Calculated properties

Cd2Zn3S3Se2 (Imm2) by r2SCAN → static dielectric constant 9.3
scheelite VLuO4 by r2SCAN+D3(BJ)-ATM → static dielectric constant 15.7
CuBOSe (No. 9), pressure: 6 GPa by r2SCAN → static dielectric constant 13.3
Cd2ZnMgTe4 (No. 6) by LDA+U (remark: doubtful) → static dielectric constant 10.2
Na2GeMoN4 (I-4), +1.6% uniaxial strain along [001], other dimensions held by r2SCAN → static dielectric constant 12.7
ScMgNO (No. 51) by r2SCAN+D3(BJ)-ATM → static dielectric constant 14.2
Cs6Te2SeS (No. 143), using the Fr6Te2SeS cell parameters by r2SCAN → static dielectric constant 8.1
Na2KP (No. 71) by PBEsol (remark: doubtful) → static dielectric constant 18.1
Tl2RbKO2 (No. 8), (010)-plane biaxial strain: -2.4% by PBEsol → static dielectric constant 10.3
zircon-type VLaO4 by r2SCAN → static dielectric constant 12.0
Au3Rb2CsSb2 (No. 166), using the CsRb2Au3As2 cell parameters by PBEsol (remark: doubtful) → static dielectric constant 14.6
Ba2SSe (P4/mmm), on the lattice of Sr2SSe by PBEsol → static dielectric constant 12.6
Li4Rb2KCsTe4 (No. 107), (001)-plane biaxial strain: +1.5% by r2SCAN → static dielectric constant 8.6
Ca5Se4Te (No. 87), (001) in-plane biaxial strain of -3%, no out-of-plane cell relaxation by PBEsol → static dielectric constant 11.8
GaIn3S4Te2 (No. 1) by r2SCAN → static dielectric constant 11.3
CdBeSi2P4 (No. 82) by r2SCAN+D3(BJ) → static dielectric constant 11.1
Hf3Ge3N8 (No. 166), (11-20) in-plane biaxial strain of +3%, no out-of-plane cell relaxation by r2SCAN → static dielectric constant 42.0
Cu2SrSiS4 (No. 121), (001)-plane biaxial strain: +1.2% by r2SCAN+D3(BJ)-ATM → static dielectric constant 10.2
Ga4SiO4 (No. 82) by PBEsol → static dielectric constant 10.5
Sr2AsCl (No. 166), (0001)-plane biaxial strain: +2% by r2SCAN → static dielectric constant 14.0
rock-salt RaSe by GAM → static dielectric constant 14.9
TiCu2BaO3Se (No. 1) by r2SCAN+D3(BJ)-ATM → static dielectric constant 11.1
InPS2Se2 (P1) by r2SCAN → static dielectric constant 9.0
Zn2Rb2OSe2 (No. 12) by r2SCAN → static dielectric constant 9.5